We ran r2SCAN+rVV10 on rev-vdW-DF2 geometries on an ordered monolayer of the aminosilane C16H34F3NSi (O-H* + R-SiMe2(NMe2) → O-SiMe2R* + HNMe2, R = 12,12,12-trifluorododecyl) on hydroxylated α-Al2O3(0001), with 15.3 bridging OH per nm² (2.04 molecules per nm², 2 per cell) (remark: not checked against measurements) and found that its grafting energy per molecule from the vapour onto the ungrafted surface (favourable when negative) is -1.19 eV.

When the Pd<sub>Zn</sub> defect in wurtzite ZnO (charge -1, spin 1/2, about Cs symmetry, nucleus: O with 3 Zn at 1.93 Å and 1 Pd at 2.31 Å, 2.31 Å from the atom with the most spin) is calculated with DD-PBE0 on HSE06 geometries, the isotropic ¹⁷O hyperfine constant A<sub>iso</sub> is -49.7 MHz, the ¹⁷O anisotropic hfi parameter (A∥ − a)/2 is -11.5 MHz, the eQV_zz/h at the ¹⁷O nucleus is 1.47 MHz and the Voronoi spin population of the atom is 0.067 electrons.

When the mean spectrum of 8 random O atoms in amorphous indium-gallium oxide (1:2 In:Ga) (defect-free, melt-quenched sample 1, broadened by 1 eV, energy scale aligned to the experimental peak of ZnO) is calculated with r2SCAN with a full core hole (remark: such values missed their lab check; a learned potential made the glass), the rising-edge energy at 0.25 Mb in the O K-edge absorption spectrum is 532.37 eV, the E<sub>centroid</sub> (O K-edge XAS, 528–548 eV) is 538.57 eV and the photon energy hν of the single maximum in the O K-edge photoabsorption cross-section is 534.0 eV.

We ran LAK on r2SCAN geometries on amorphous InGaZnO_x (In/Ga/Zn molar ratio 10/1/1) (no defects introduced) (remark: such values missed their lab check; a learned potential made the glass) and found that its average magnitude of the ¹⁷O quadrupole coupling constant C_Q (mean of 7 melt-quenched structures) is 2.89 MHz, its average absolute oxygen-17 quadrupole coupling constant C_Q (smallest of 7 quenched samples) is 2.76 MHz, its mean ¹⁷O QCC magnitude (C_Q, highest of 7 quenched configurations) is 3.09 MHz, its 1σ spread in mean magnitude of C_Q for ¹⁷O between 7 independently quenched samples is 0.11 MHz, its mean size of the quadrupole coupling C_Q of ⁶⁷Zn, mean over 7 quenched samples is 22.0 MHz and its lowest average absolute ⁶⁷Zn quadrupole coupling constant C_Q of 7 quenched models is 16.2 MHz.

We ran rev-vdW-DF2 on the dissociation of adsorbed Al(CH<sub>2</sub>CHCH<sub>2</sub>)(CH<sub>3</sub>)<sub>2</sub> into adsorbed Al(CH<sub>2</sub>CHCH<sub>2</sub>)(CH<sub>3</sub>) and CH<sub>3</sub> on the Al-terminated NiAl(100) surface (remark: this method missed its lab check) and found that its activation barrier relative to the adsorbed reactant is 0.31 eV and its E<sub>a</sub>,app (from the gas-phase reactant) is -2.36 eV.

We ran r²SCAN on C interface diffusion at the Rh(111) ∥ Ti(0001) CSL interface (16:13 lattice match, 13.9° rotation, strains of 1.6% and 1.6% in Ti) (remark: this method missed its lab check; an idealized interface; metastable, as the host can rebuild around the defect; the defect probably lies lower away from the interface) and found that its activation enthalpy of diffusion in the [-101] direction, including any defect formation enthalpy is 0.77 eV, its activation enthalpy of diffusion in the [1-21] direction, including any defect formation enthalpy is 0.77 eV, its minimum activation energy over directions, referenced to bulk diffusion is -0.84 eV and its ΔQ + E<sub>seg</sub> for the direction of lowest activation energy, with ΔQ = Q<sub>gb</sub> − Q<sub>bulk</sub> is -1.43 eV.

We ran r2SCAN + T-matrix and Boltzmann transport on the Pt<sub>In</sub> defect in bixbyite In<sub>2</sub>O<sub>3</sub> in Ia-3 (S<sub>6</sub>-symmetry In site, charge +2, N↑ − N↓ = 1, free carriers not scattering phonons, 1e20 cm⁻³ defects) (remark: this method missed its lab check on dopants that give free carriers; the defect's scattering is probably a little low; leaves out scattering by the defect's spin or reorientation; sensitive to a small gap between the defect's levels) and found that its mean phonon scattering rate at 0.5 THz due solely to defect-induced IFC changes is 0.032 ns⁻¹, its mean phonon scattering rate at 1 THz due solely to defect-induced IFC changes is 0.41 ns⁻¹, its mean phonon scattering rate at 1.5 THz due solely to defect-induced IFC changes is 1.7 ns⁻¹, its mean phonon scattering rate at 2 THz due solely to defect-induced IFC changes is 5.1 ns⁻¹, its mean phonon scattering rate at 3 THz due solely to defect-induced IFC changes is 29 ns⁻¹ and its mean phonon scattering rate at 4 THz due solely to defect-induced IFC changes is 52 ns⁻¹.

When the reaction Ru(PhEt)(chd)* → Ru(chd)* + PhEt* on Ru(10-15) precovered with 5.9 NH per nm² (1.69 nm² cell, PhEt: ethylbenzene, chd: 1,3-cyclohexadiene) is calculated with harmonic transition-state theory on RPBE//rev-vdW-DF2 (remark: a bond is so stretched that an adsorbate may be little more than its pieces; the layer rearranges into a higher form than its reference, and a lower one may exist; an adsorbate's ring lies on the surface, and has nearly left its metal; it may split as it lands; the search may have missed a lower arrangement of the layer; may be too fast, as any rise to the separated fragments isn't counted; the reactant is unbound in this method, so this means little), the log10(k<sub>1</sub>/s⁻¹), forward step, T = 200 °C is 8.6, the log10(k<sub>1</sub>/s⁻¹), forward step, T = 300 °C is 9.4 and the log10(k<sub>1</sub>/s⁻¹), forward step, T = 400 °C is 9.9.